DFT results

## Cu6TaVTe8 (P-4m2), +3% biaxial strain in the (110) plane
HSE06 results
calculated smallest direct gap: 1.656 eV
hole mass (harmonic mean over directions): 0.444 m_e
energy relative to the unstrained cell: 7.368 meV/atom
mean in-plane stress, positive in tension: 1.608 GPa

## magnesium orthogermanate (Mg$_{2}$GeO$_{4}$) (Cmc2$_{1}$, No. 36), fixed Mg$_{2}$SiO$_{4}$ cell
revTPSS results
electron effective mass: 0.35 electron masses

## stannite-type Cu$_{2}$ZnSiTe$_{4}$, (110)-plane biaxial strain: -1.5%
r2SCAN results
energy relative to the unstrained cell: 4.371 meV/atom
mean in-plane stress, positive in tension: -1.699 GPa

## Lu$_{3}$O$_{4}$Br (P4/mmm, No. 123)
PBE0-1/3 results
calculated band gap: 3.88 eV

## CdAs$_{2}$S$_{4}$ (R$\bar{3}$m, No. 166)
HSE06+D3 results
volume: 20.3 Å³ per atom

## BaCaHf$_{2}$O$_{6}$ (Amm2, No. 38)
PBEsol results
formation energy: -3.45 eV per atom

## InAlO$_{3}$ (R3c, No. 161)
GW (G₀W₀@HSE06) results
calculated smallest direct gap: 4.813 eV

## Mo$_{6}$Ni$_{7}$ (R$\bar{3}$m, No. 166), uniaxial strain ∥ [1$\bar{1}$00]: +3%
r2SCAN results
mean transverse strain: -0.954 %

## Li$_{2}$HgSiSe$_{4}$ (I$\bar{4}$2m, No. 121)
WC results
lowest optical phonon at the zone centre (negative if imaginary): 31.37 cm⁻¹

## PbHgS$_{2}$ (P2$_{1}$/m, No. 11)
HSEsol results
electron effective mass: 0.18 electron masses

## Hf$_{4}$Zr$_{4}$Mo$_{3}$WIr$_{4}$ (P$\bar{4}$3m, No. 215), (001)-plane biaxial strain: -1.5%
r²SCAN+SOC results
density of states within about 0.4 eV of the Fermi level: 0.717 states/eV per atom
energy relative to the unstrained cell: 9.461 meV/atom
mean in-plane stress, positive in tension: -5.825 GPa

## Pb2B2SiO7 (P-421m)
SevenNet-0 (machine-learned potential) results
lowest optical phonon at the zone centre (negative if imaginary): 43.38 cm⁻¹

## NbSTe (Cm), at 3 GPa
SOGGA results
remark: doubtful: the average over energy may be far from the value at the Fermi level itself, and can even change the other way
density of states within about 0.4 eV of the Fermi level: 0.707 states/eV per atom

## Hf$_{2}$Ti$_{2}$In (Pmmm, No. 47), +2% biaxial (001) strain at constant perpendicular cell length
PBEsol results
density of states within about 0.2 eV of the Fermi level: 1.116 states/eV per atom
mean in-plane stress, positive in tension: 4.530 GPa

## SnPt$_{3}$S$_{4}$Se$_{4}$ (P3m1, No. 156), at 2 GPa
LDA results
calculated band gap: 0.00 eV

## BaRhCoSnSi (Imm2, No. 44)
LDA results
volume: 20.4 Å³ per atom